Compound & Space group & Case & Method & Remark & Result \\
\hline
a-GaZnO (Ga:Zn = 2:1) & - & Zn atom (neighbours O at 1.92, 1.95, 2.05 and 2.15 Å; nearest metal Ga at 2.95 Å; 5.34 Å from the defect) at an O vacancy holding one H (charge 0; as H on metal; the missing O was bonded to 3 Ga; nearest metals Ga at 2.2 Å, Ga at 2.3 Å, Ga at 2.4 Å, Ga at 2.7 Å and Zn at 3.0 Å) & LAK on r2SCAN geometries & not checked against measurements; a learned potential made the glass; the isotropic part lacks core polarization; this form is never the stable one in HSE06 & ⁶⁷Zn Fermi contact coupling constant 5.3 MHz; smallest-magnitude principal value of the ⁶⁷Zn hyperfine tensor 5.0 MHz; intermediate-magnitude principal value of the ⁶⁷Zn hyperfine tensor 5.2 MHz; principal ⁶⁷Zn HFCC (largest in magnitude) 5.6 MHz \\
a-GaZnO (Ga:Zn = 1:5) & - & Zn atom (neighbours O at 1.77 and 1.80 Å; nearest metal Zn at 2.86 Å; 2.45 Å from the defect) at an O vacancy (charge +2; the missing O was bonded to 1 Ga and 2 Zn; nearest metals Ga at 1.8 Å, Zn at 2.1 Å, Zn at 2.5 Å, Zn at 3.2 Å and Zn at 3.6 Å) & DFT (r2SCAN) & not checked against measurements; a learned potential made the glass; without the cell's charged background, about 0.2 eV higher per unit of positive charge; with the core hole its sign may differ & initial-state Zn 1s core-level binding energy shift relative to the Zn average in the defect-free film 1.58 eV; initial-state ΔBE(Zn 1s) vs. the same atom without the defect 1.73 eV \\
wurtzite ZnO & P63mc & Ni on Zn's site, net spin 3 μB at charge +1 and 2 μB at charge 0 & HISS & - & offset ΔQ of the potential energy curve minima for charge states +1 and 0 1.52 amu^½ Å; max. atomic displacement, +1/0 0.18 angstrom \\
bixbyite indium oxide & - & Niᵢ, charge +2, 2 unpaired electrons, no free-carrier scattering, 1e20 defects/cm³ & HSE06 (partly with r2SCAN force constants) + T-matrix and Boltzmann transport & the same calculation in r2SCAN missed its lab check on dopants that give free carriers; the defect's scattering is probably a little low; leaves out scattering by the defect's spin or reorientation & relative reduction in κ_ph (300 K) 15 %; defect-induced thermal resistivity at 300 K 14 m K/kW \\
the reaction NiCl2* + Si* → NiCl* + SiCl* on Ni(111) & - & - & rev-vdW-DF2 & the saddle is only one stage's, and another may be higher; DFT didn't follow the whole path & stretched Ni-Cl bond length in the TS geometry (bond breaking) 2.19 angstrom; Cl-Si separation at the saddle point for the nascent bond 2.48 angstrom; imaginary frequency of the transition state (magnitude, rigid slab) 69 cm-1; Bader charge on the adsorbate in the transition state (net) -0.02 e; zero-point energy contribution to the forward activation barrier -0.02 eV \\
HfSiO4 & I41/amd & Re on Hf's site & r2SCAN with HSE06 band edges & spin-orbit coupling matters here, and is left out; less sure for a partly filled d or f shell; the carriers may be the host's own; a charge may not be stable; the host's gap may be too narrow & (3-/2-) CTL above the VBM 6.56 eV; (3-/2-) CTL below the CBM 0.69 eV \\
3C-silicon carbide & - & Mg_Si, 3C polytype, charge +1, spin 3/2, about Td symmetry, nucleus: Si with 4 C at 1.88 to 1.89 Å, 3.58 Å from the atom with the most spin, mean of 6 alike & PBEsol on HSE06 geometries & the isotropic part lacks core polarization & isotropic part of the ²⁹Si hyperfine tensor 0.58 MHz; ²⁹Si dipolar hyperfine coupling T (A∥ = a_iso + 2T) -0.09 MHz \\
cubic nickel monoaluminide & Pm3̄m & vanadium diffusing by the vacancy mechanism, on Al's site, paired with a vacancy of Al, rich limits set by the pure elements or spontaneous vacancies, ignoring other compounds & DFT (r2SCAN) & this method missed its lab check; diffusion in real samples may be far faster & activation energy of diffusion with equilibrium vacancies, Ni-rich 2.99 eV; activation energy of diffusion with equilibrium vacancies, Al-rich 4.05 eV \\
Cu(hfac)(cod) adsorbed on Al-terminated θ-CuAl2(001) precovered with 1.6 hfac per nm² & - & 1.83 nm² cell, cod: 1,5-cyclooctadiene, hfac: hexafluoroacetylacetonate & RPBE//rev-vdW-DF2 & the same calculation in rev-vdW-DF2 missed its lab check on clean surfaces; the surface itself rearranges; the layer rearranges into a higher form than its reference, and a lower one may exist; an adsorbed state may be short-lived; it may split as it lands & adsorption energy ΔE_ads (exothermic negative) 0.39 eV \\
Zn2SnO4 (P4122) with In on 3.12% of the Zn sites (7.7×10²⁰ cm⁻³) & - & periodic array of neutral dopants, site beside 6 O, at the undoped r2SCAN lattice, site symmetry 2, no spin-orbit coupling & DFT (r2SCAN) & the same calculation in HSE06 missed its lab check; another form is close in energy, and other methods may prefer it & Burstein–Moss shift of the undoped host at the same electron concentration in the rigid-band approximation 0.963 eV; electron optical mass (pristine host, rigid-band model, same carrier concentration) 0.399 m0; unscreened plasmon energy of the undoped host at matched electron density in the rigid-band approximation (RBA) 1.63 eV \\
gas-phase ion-pair formation e⁻ + Hf(OMe)4(SMe2) → Hf(OMe)4⁻ + Me2S⁺ + e⁻ & - & - & B2GP-PLYP-D3(BJ)//ωB97X-D3(BJ) & not checked against measurements & minimum energy thermochemically required for the reaction at 0 K 9.83 eV \\
bare TiN(100) slab & - & one impact of a neutral 25 eV H atom, incident along the normal, on a line that passes 1.08 Å from N at the top and 1.12 Å from Ti 0.2 Å below the top, slab at 0 K, at the moment of the greatest force on the projectile & r2SCAN+rVV10 on r2SCAN geometries & not checked against measurements; one trajectory, not a mean; leaves out the loss to the electrons, which may be larger & relative potential energy (reference: substrate at rest, projectile far from the surface) 19.42 eV \\